First-principles data

When an isolated pair of neutral Mg and Ar atoms (lowest electronic state found, classical scattering by the repulsive part of the potential, by centre-of-mass energy) is calculated with scalar-relativistic ωB97M-V (remark: not checked against measurements), the momentum transfer cross-section σ_mt at a collision energy of 100 eV is 3.12 Å², the momentum transfer cross-section σ_mt at a collision energy of 300 eV is 1.57 Å², the momentum transfer cross-section σ_mt at a collision energy of 1000 eV is 0.707 Å² and the momentum transfer cross-section σ_mt at a collision energy of 3000 eV is 0.287 Å².

When the isolated neutral Be–C diatomic system (lowest electronic state found, classical scattering by the repulsive part of the potential, by centre-of-mass energy) is calculated with scalar-relativistic r2SCAN (remark: not checked against measurements), the momentum transfer cross-section σ_mt at a collision energy of 100 eV is 0.904 Å², the momentum transfer cross-section σ_mt at a collision energy of 300 eV is 0.384 Å², the momentum transfer cross-section σ_mt at a collision energy of 1000 eV is 0.130 Å² and the momentum transfer cross-section σ_mt at a collision energy of 3000 eV is 0.0365 Å².

We ran scalar-relativistic PBE0 on the isolated neutral H–Kr diatomic system (lowest electronic state found, classical scattering by the repulsive part of the potential, by centre-of-mass energy) (remark: not checked against measurements) and found that its momentum transfer cross-section σ_mt at a collision energy of 100 eV is 1.01 Å², its momentum transfer cross-section σ_mt at a collision energy of 300 eV is 0.433 Å², its momentum transfer cross-section σ_mt at a collision energy of 1000 eV is 0.146 Å² and its momentum transfer cross-section σ_mt at a collision energy of 3000 eV is 0.0465 Å².

When the isolated neutral Kr–Pd diatomic system (lowest electronic state found, classical scattering by the repulsive part of the potential, by centre-of-mass energy) is calculated with scalar-relativistic CCSD(T) (remark: not checked against measurements), the momentum transfer cross-section σ_mt at a collision energy of 100 eV is 4.63 Å², the momentum transfer cross-section σ_mt at a collision energy of 300 eV is 3.00 Å², the momentum transfer cross-section σ_mt at a collision energy of 1000 eV is 1.69 Å² and the momentum transfer cross-section σ_mt at a collision energy of 3000 eV is 0.881 Å².

We ran scalar-relativistic LDA on the isolated neutral Cu–Cd diatomic system (lowest electronic state found, classical scattering by the repulsive part of the potential, by centre-of-mass energy) (remark: not checked against measurements) and found that its momentum transfer cross-section σ_mt at a collision energy of 100 eV is 4.32 Å², its momentum transfer cross-section σ_mt at a collision energy of 300 eV is 2.73 Å², its momentum transfer cross-section σ_mt at a collision energy of 1000 eV is 1.47 Å² and its momentum transfer cross-section σ_mt at a collision energy of 3000 eV is 0.794 Å².

When the isolated neutral C–Rb diatomic system (lowest electronic state found, classical scattering by the repulsive part of the potential, by centre-of-mass energy) is calculated with scalar-relativistic LDA (remark: not checked against measurements), the momentum transfer cross-section σ_mt at a collision energy of 100 eV is 2.55 Å², the momentum transfer cross-section σ_mt at a collision energy of 300 eV is 1.44 Å², the momentum transfer cross-section σ_mt at a collision energy of 1000 eV is 0.642 Å² and the momentum transfer cross-section σ_mt at a collision energy of 3000 eV is 0.273 Å².

We ran scalar-relativistic PBE0 on the isolated neutral Ne–Ta diatomic system (lowest electronic state found, classical scattering by the repulsive part of the potential, by centre-of-mass energy) (remark: not checked against measurements) and found that its momentum transfer cross-section σ_mt at a collision energy of 100 eV is 3.27 Å², its momentum transfer cross-section σ_mt at a collision energy of 300 eV is 1.94 Å², its momentum transfer cross-section σ_mt at a collision energy of 1000 eV is 1.02 Å² and its momentum transfer cross-section σ_mt at a collision energy of 3000 eV is 0.508 Å².

When the isolated neutral Na–Xe diatomic system (lowest electronic state found, classical scattering by the repulsive part of the potential, by centre-of-mass energy) is calculated with scalar-relativistic PBE0 (remark: not checked against measurements; the basis may hold a barely bound electron too tightly), the momentum transfer cross-section σ_mt at a collision energy of 3000 eV is 0.525 Å².